Calculated properties

Mg4GaSn (C2/m) by r²SCAN => interband ε2 at 3 eV 8.1, interband ε2 at 5 eV 1.5